Computed values

When Ni₂Mn₃CrP₆O₂₄ (P1) is calculated with r²SCAN+U, the ΔH_f is -2.19 eV per atom. When Au₇Mg (I4/mmm) is calculated with r²SCAN, the L* is 86, the redness (a*) is 11, the b* is 22 and the C* (CIELAB color) is 25. When RbC₄O₃SF₉ (P2₁/c) is calculated with r²SCAN+rVV10, the occupation n_3p per S atom is 1.6, the DOS-weighted average of E − E_VBM over occupied S 3p states is -6.16 eV, the occupation n_2p per F atom is 5.2 and the DOS-weighted average of E − E_VBM over occupied F 2p states is -5.46 eV. When Ba8Au2O (C2/m) is calculated with r²SCAN+rVV10, the theoretical energy gap is 0.00 eV. When YbCmO₄ (R3̄m) is calculated with r²SCAN, the unscreened intraband plasma energy is 1.87 eV, the smallest principal Drude plasma energy ħω_p is 1.37 eV, the first (lowest) plasmon energy is 15.21 eV, the solar absorptance of an opaque sample is 68 %, the daylight transmission at 10 nm thickness is 60 % and the hyperbolic bandwidth is 0.00 eV. We ran r²SCAN on SrCa2 (I4/mmm) and found that its inverse volume compressibility is 15.2 GPa. We ran r²SCAN on Co₆Fe₅Si (Immm) (remark: metallic, and in good metals electrons carry most of the heat) and found that its Pugh's ratio B/G is 1.70, its longitudinal acoustic velocity is 6.70 km s⁻¹, its transverse acoustic velocity is 3.85 km s⁻¹, its average acoustic velocity is 4.27 km s⁻¹, its Debye temp. is 567 K and its minimum lattice thermal conductivity κ_min is 1.6 W/m-K. When AuLi₂ (Pnma) is calculated with r²SCAN, the imaginary dielectric function ε_2 (interband only) at 0.5 eV is 54, the imaginary dielectric function ε_2 (interband only) at 0.75 eV is 35, the imaginary dielectric function ε_2 (interband only) at 1 eV is 35, the imaginary dielectric function ε_2 (interband only) at 1.25 eV is 31, the imaginary dielectric function ε_2 (interband only) at 1.5 eV is 19 and the imaginary dielectric function ε_2 (interband only) at 2 eV is 7.8. When PuRhSr₂O₆ (P2₁/c) is calculated with r²SCAN, the volume per atom is 13.6 Å^3/atom. When CuC₅NH₃I₄ (P1̄) is calculated with r²SCAN+rVV10, the occupation n_3d per Cu atom is 9.8, the DOS-weighted average of E − E_VBM over occupied Cu 3d states is -1.46 eV, the occupation n_2p per C atom is 2.5, the DOS-weighted average of E − E_VBM over occupied C 2p states is -6.08 eV, the occupation n_2p per N atom is 3.4 and the DOS-weighted average of E − E_VBM over occupied N 2p states is -5.91 eV. When Sc₅YSe₆ (C2/m) is calculated with r²SCAN, the Fermi-level density of states is 0.58 per eV per atom. We ran r²SCAN+rVV10 on C₈H₇CoN₃OS₂ (P1̄) and found that its EFG V_zz (Co) is 10.5 ×10²¹ V/m², its asymmetry parameter η of the Co EFG tensor is 0.65, its Co quadrupolar coupling constant C_Q (absolute value) is 106 MHz, its highest pure quadrupole resonance frequency of cobalt is 21.8 MHz, its EFG V_zz (O) is 26.1 ×10²¹ V/m² and its asymmetry parameter η of the O EFG tensor is 0.40. When Au₃YLa₂ (Cmmm) is calculated with r²SCAN, the Y–Au nearest-neighbor distance is 3.03 Å and the La–Au nearest-neighbor distance is 3.19 Å. We ran r²SCAN on Sc₂BaSi₃O₁₀ (P2₁/m) and found that its C44 is 47.3 GPa, its C55 is 68.3 GPa, its C66 is 63.7 GPa, its C15 is -27.2 GPa, its C25 is 3.7 GPa and its C35 is -24.4 GPa. We ran r²SCAN+rVV10 on SnAuAgBaSe₄ (C2) and found that its C46 is -3.2 GPa. We ran r²SCAN on Au₃Zr₂ (I4/mmm) and found that its unsigned on-site spin magnetic moment (Zr, w/ SOC) is 0.14 μ_B. We ran r²SCAN+rVV10 on Y₄La₃Te₈ (C2/m) and found that its mean La Bader volume is 23.6 Å3, its mean Y Bader volume is 17.7 Å3 and its mean Te Bader volume is 44.1 Å3. We ran r²SCAN on Mg₇Sc₆ (R3̄m) and found that its minimum Mg–Mg interatomic distance is 2.86 Å, its minimum Sc–Sc interatomic distance is 2.89 Å and its Sc–Mg nearest-neighbor distance is 3.23 Å. We ran r²SCAN on Rb3LiCa2F9 (P-3m1) and found that its volume magnetization μ_0M is 0.048 T and its spin polarisation P(E_F) is -100 %. When GaTi₃H (Pm3̄m) is calculated with r²SCAN, the L* is 78, the redness (a*) is -3, the b* is 4 and the C* (CIELAB color) is 5. We ran r²SCAN+U+rVV10 on Mn₂CuO₆ (P3̄1m) and found that its reflectance dip wavelength is 740 nm and its dip reflectance is 22 %. We ran r²SCAN+rVV10 on Cr₂MnTe₄ (Fd3̄m) and found that its Pugh's ratio B/G is 2.68, its longitudinal acoustic velocity is 3.84 km s⁻¹, its transverse acoustic velocity is 1.92 km s⁻¹, its average acoustic velocity is 2.15 km s⁻¹, its Debye temp. is 213 K and its minimum lattice thermal conductivity κ_min is 0.48 W/m-K. We ran r²SCAN+U on Mo₂CaO₄ (Pnma) and found that its mean Ca Bader volume is 11.1 Å3, its mean Mo Bader volume is 12.3 Å3 and its mean O Bader volume is 11.9 Å3. When LaSF (lanthanum fluoride sulfide) (Pnma) is calculated with r²SCAN shifted to the HSE06 gap, the E_onset (direct absorption, α = 1/μm) is 4.23 eV, the theoretical blueshift of the absorption onset from the bandgap is 0.16 eV, the E_onset (direct absorption, α = 10/μm) is 4.50 eV, the direct optical absorption coefficient α at λ = 589 nm is 0.00 per μm and the ideal PCE at 0.5 μm absorber thickness (direct transitions only) is 0.0 %.